Computed values

BaSnF6 [Fm-3m, No. 225] by DFT-LDA (remark: doubtful) -> hole mass (harmonic mean over directions) 8.995 m_e
Lu2ZnPtO6 [C2/m, No. 12] by TASK -> hole mass (harmonic mean over directions) 1.610 m_e